Simulation summary

| compound | symmetry | case | method | remark | result |
|---|---|---|---|---|---|
| HfNb3Pt8 | Immm | - | SevenNet-l3i5 (machine-learned potential) | without LO-TO splitting | highest zone-center phonon 199 cm⁻¹ |
| Rb4CuAu3O8 | Cm | at 1.5 GPa | PBEsol | - | electron effective mass 2.19 electron masses |